First-principles data

compound & space group & case & experimental value & functional & remark & result \\
\hline
CuYTe2 & P2/m, monoclinic & - & - & r²SCAN+rVV10 & - & mass per unit volume 6.14 g/cm^3; formation energy with respect to competing phases 23 meV/atom; cohesive energy Ec 4.41 eV per atom \\
GaLa5Te4 & I4/m, tetragonal & wavelength: 633, thickness: 10 & - & DFT-PBEsol & - & lowest plasma energy ħω_p over all polarisations 2.63 eV; median-to-maximum ratio of the plasma frequencies along the three principal axes 0.86; reflectance at 633 nm 34 %; −Re(ε)/Im(ε) at a wavelength of 633 nm 0.00; L* colour parameter 59; CIE a* 13 \\
Al3PdCa & I4mm, tetragonal & - & - & DFT-r2SCAN & - & ρph(300 K) along the best-conducting direction (r2SCAN, SOC-corrected where applicable) 11.14 micro-ohm cm \\
Bi4CaS7 & Cm, monoclinic & (10-1) face & - & r²SCAN+rVV10 & - & surface energy per unit area 0.53 J m⁻² \\
NbMnCu6Se8 & F-43m, cubic & - & - & DFT-r2SCAN & - & mass per unit volume 5.38 g/cm^3; formation energy with respect to competing phases 18 meV/atom; cohesive energy Ec 3.81 eV per atom \\
Na3SiTe3 & P21/c & - & - & DFT-r2SCAN & - & enthalpy of formation -0.83 eV per atom \\
IrMnCl6 & Fm-3m, cubic & - & - & DFT-r2SCAN & - & max. atomic moment 4.32 μB; magnetisation μ0M 0.32 T; magnitude of the spin polarization at the Fermi level 100 %; energy of the lowest non-ferromagnetic order relative to the ferromagnetic state 4 meV per magnetic atom \\
AlZnPS & Pmn21, orthorhombic & - & - & DFT-r2SCAN & - & mass per unit volume 3.22 g/cm^3; formation energy with respect to competing phases -6 meV/atom; cohesive energy Ec 3.72 eV per atom \\
Fe7Mn6 & R-3m, rhombohedral & - & - & DFT-r2SCAN & - & max. atomic moment 3.80 μB; magnetisation μ0M 0.00 T; magnitude of the spin polarization at the Fermi level 0.00 % \\
Li2SiOS2 & Cmc21, orthorhombic & - & - & HSE06+D3 & - & enthalpy of formation -1.72 eV per atom \\
MoV3O6 & R3, rhombohedral & - & - & DFT-r2SCAN & - & modulus of rigidity 88 GPa; Young modulus 232 GPa \\
Ta5Sr2O9 & P4/mmm, tetragonal & - & - & DFT-r2SCAN & - & net magnetization 0.00 Bohr magnetons per atom \\
HgMg2Te3 & Cc, monoclinic & - & - & DFT-r2SCAN & - & mass per unit volume 5.10 g/cm^3; formation energy with respect to competing phases 11 meV/atom; cohesive energy Ec 2.55 eV per atom \\
Be4WO7 & F-43m & temperature: 300 & - & Boltzmann equation in the hybrid HSE06 & - & orientationally averaged κph at T = 300 K from the BTE with HSE06 force constants 39.95 W/(m·K); κL along the lowest-κ direction at 300 K (HSE06, BTE) 39.95 W/(m·K); κL anisotropy (max/min) at 300 K from the HSE06 phonon BTE 1.00; mean relative phonon linewidth at 300 K (BTE, HSE06) 0.61 %; off-diagonal share of the lattice thermal conductivity at 300 K in an HSE06 BTE calculation 1.58 % \\
zinc diazide & P21/c, monoclinic & - & - & r²SCAN+rVV10 & with a line 84% as strong at 134 cm⁻¹ & Raman shift of the strongest line from 120 to 400 cm⁻¹ 146 cm⁻¹ \\
SnZr3C & Pm-3m, cubic & - & - & DFT-r2SCAN & - & net magnetization 0.00 Bohr magnetons per atom \\
Mg5Te4S & I-4 & temperature: 900, bands: hse06, carriers: electrons, doping: 19 & - & strained cells' levels (r²SCAN, without spin-orbit coupling) & - & deformation potential constant E1 for electrons 3.1 eV \\
Bi4Fe3ScO12 & C2 & - & - & DFT-r2SCAN & - & max. atomic moment 3.86 μB; magnetisation μ0M 0.00 T; energy of the lowest non-ferromagnetic order relative to the ferromagnetic state -177 meV per magnetic atom \\
Cu2SiTe3 & Cc, monoclinic & - & Cu2SiTe3 (phase not stated): density 5.47 g/cm³ & r²SCAN+rVV10 & - & mass per unit volume 5.80 g/cm^3; formation energy with respect to competing phases 21 meV/atom; cohesive energy Ec 3.51 eV per atom \\
Be2CdSe3 & Cmc21, orthorhombic & temperature: 900, bands: hse06, carriers: electrons, doping: 19 & - & perturbation theory (r²SCAN) & - & electronic relative permittivity εel provided to AMSET 6.0 \\
Si2BAs & I-42d, tetragonal & (001) face & - & r²SCAN+rVV10 & may be polar & surface energy per unit area 1.81 J m⁻² \\
V5AlC2 & Immm & (011) surface & - & DFT-r2SCAN & - & electron work function 3.87 eV \\
Au2InTe3 & Cc & (021) surface & - & r²SCAN+rVV10 & perhaps lowered by a distortion & surface energy per unit area 0.39 J m⁻² \\
SrSiTeO6 & P312, trigonal & - & - & DFT-r2SCAN & - & bulk modulus B 122 GPa \\
SnAg2BaS4 & I222, orthorhombic & - & - & perturbation theory (r²SCAN) & - & electronic relative permittivity εel provided to AMSET 6.1 \\
Sr3P4 & Fdd2, orthorhombic & - & - & DFT-HSE06 & - & calculated electronic band gap 1.49 eV \\
InCuMg4 & I422, tetragonal & (310) face & - & DFT-r2SCAN & - & surface energy per unit area 0.74 J m⁻² \\
B20 RuGe & P213 & - & - & Boltzmann equation in r²SCAN & - & κL anisotropy (max/min) at 300 K from the r²SCAN phonon BTE 1.00; lattice contribution to the thermal conductivity along the least conducting axis at 300 K, calculated by solving the BTE with the r²SCAN functional 8.95 W/(m·K); r2SCAN average phonon linewidth-to-frequency ratio at 300 K 0.7 %; average κL at 300 K (BTE, r2SCAN) 8.95 W/(m·K) \\
Pt3Ba2 & Cmce, orthorhombic & - & - & DFT-r2SCAN & - & modulus of rigidity 26 GPa; Young modulus 70 GPa \\
ordered NiGe0.75Si0.25 & P21/m, monoclinic & (016) face, no spin & - & DFT-r2SCAN & - & electron work function 4.58 eV \\
α-zirconium monosilicide & Pnma, orthorhombic & - & - & linear response in r²SCAN & - & λ 0.15 \\
Heusler GaCu2Sc & - & - & - & DFT-r2SCAN & - & modulus of rigidity 46 GPa; Young modulus 123 GPa \\